Simulation summary

We ran GGA-PBEsol on CuCd2ScTe4 [Ama2] and found that its formation energy per atom is -0.46 eV per atom.

We ran GGA-PBEsol on cobalt sulfarsenide (CoAsS) [Pmn21] and found that its formation energy per atom is -0.56 eV per atom.

We ran r2SCAN+D3(BJ) on C25H23NS [C2] (remark: doubtful: it includes the strain energy of another functional's geometry) and found that its formation energy per atom is -0.06 eV per atom.

We ran r²SCAN on the molybdenum rhenium tin sulfide Mo2ReSnS8 [Amm2] (remark: doubtful: it includes the strain energy of another functional's geometry) and found that its formation energy per atom is -0.52 eV per atom.

When Ag2CuSbTe4 [I-4] is calculated with PET-MAD-S 1.6 (machine-learned potential), the formation energy per atom is -0.06 eV per atom.

We ran PET-OMAD-S (machine-learned potential) on MgCd2S2Se [I4mm] and found that its formation energy per atom is -0.79 eV per atom.

We ran PET-OMat-S (machine-learned potential) on the tantalum carbide Ta3C [Cmcm] and found that its formation energy per atom is -0.09 eV per atom.

We ran rSCAN on the hafnium tantalum tin sulfide Hf2TaSnS8 [P3m1] (remark: doubtful: it includes the strain energy of another functional's geometry) and found that its formation energy per atom is -1.31 eV per atom.

When MoSn3S5Se3 [Cm] is calculated with SevenNet-0 (machine-learned potential), the formation energy per atom is -0.44 eV per atom.

We ran LDA on MoGe2 [Pnma] (remark: doubtful: it includes the strain energy of another functional's geometry) and found that its formation energy per atom is -0.25 eV per atom.

When the palladium germanide Pd3Ge [P63/mmc] is calculated with MS-PBEl (remark: doubtful: it includes the strain energy of another functional's geometry), the formation energy per atom is -0.38 eV per atom.

We ran r2SCAN+D3(BJ) on monoclinic L-histidine (C6H9N3O2) and found that its formation energy per atom is -0.37 eV per atom.

When the Sr-Ag-Al compound SrAgAl [P-62m] is calculated with HSE, the formation energy per atom is -0.22 eV per atom.

When Ga2Al5Bi7 [R3m] is calculated with revTPSS (remark: doubtful: it includes the strain energy of another functional's geometry), the formation energy per atom is 0.15 eV per atom.

We ran LDA on CaInSbSe [R3m] (remark: doubtful: it includes the strain energy of another functional's geometry) and found that its formation energy per atom is -0.81 eV per atom.

We ran GGA-PBEsol on Cu3AgCd2Si2Se8 [C2] and found that its formation energy per atom is -0.34 eV per atom.

When SnGeSi4 [P3m1] is calculated with r²SCAN, the formation energy per atom is 0.10 eV per atom.

When the cesium rubidium scandium fluoride Cs2RbScF6 [Fm-3m] is calculated with PET-MAD-S 1.6 (machine-learned potential), the formation energy per atom is -3.60 eV per atom.

We ran HSE on YBO2Se [Cmc21] and found that its formation energy per atom is -2.69 eV per atom.

We ran HSE on triuranium silicide (U3Si) [I4/mmm] (initial symmetry C2/m) (remark: doubtful: it includes the strain energy of another functional's geometry) and found that its formation energy per atom is -0.28 eV per atom. When U3Si (I4/mcm) is measured, the formation enthalpy is -22 kcal/mol (298 K).

When Bi2Te3 [R-3c] is calculated with LDA (remark: doubtful: it includes the strain energy of another functional's geometry), the formation energy per atom is -0.07 eV per atom. In experiments on Bi2Te3 (R-3m), the formation enthalpy is -77.4 kJ/mol, or -0.16 eV/atom (298 K).

When the Cr-In compound CrIn12 [Im-3] is calculated with GGA-PBEsol (remark: not the ground state), the formation energy per atom is 0.09 eV per atom.

When the hafnium tantalum chromium carbide HfTa2CrC3 [R3m] is calculated with MS0 (remark: doubtful: it includes the strain energy of another functional's geometry), the formation energy per atom is -0.41 eV per atom.

We ran HSE on CaGeAs2O8 [C2/m] and found that its formation energy per atom is -1.78 eV per atom.

We ran LDA on the potassium lithium zinc telluride KLiZnTe2 [I-4m2] and found that its formation energy per atom is -0.86 eV per atom.

We ran LAK on SrB2PbO6 [R-3] (remark: doubtful: it includes the strain energy of another functional's geometry) and found that its formation energy per atom is -2.39 eV per atom.

When the Mg-Nb-Co compound MgNbCo2 [Fm-3m] is calculated with LAK, the formation energy per atom is 0.01 eV per atom.

When the potassium lithium manganese chloride KLiMnCl6 [P312] is calculated with MACE-MPA-0 (machine-learned potential), the formation energy per atom is -1.45 eV per atom.

When AgRu [Pm-3m] is calculated with GGA-PBEsol, the formation energy per atom is 0.88 eV per atom.

We ran GGA-PBEsol on the Zr-Pd-Au-In compound ZrPdAuIn [F-43m] and found that its formation energy per atom is -0.64 eV per atom.

When the calcium rhodium fluoride CaRhF6 [R-3] is calculated with GGA-PBEsol, the formation energy per atom is -2.43 eV per atom.

We ran LDA on VBAsO [P4/nmm] (remark: doubtful: it includes the strain energy of another functional's geometry) and found that its formation energy per atom is -0.37 eV per atom.